Simulation summary

Compound; Symmetry; System; Method; Remark; mh* (harmonic average over directions) [m0]
BaGa2B2O7; R32; -; DFT (PBEsol); doubtful; 8.178
LiZn2GaO4 (lithium zinc gallium oxide); I-42m; -; OFR2; -; 0.784
Li2MgSnS4; I-4; -; DFT (r2SCAN); -; 0.847
C26H18Se2; P-1; at 2 gigapascals; r2SCAN+rVV10; doubtful; 2.918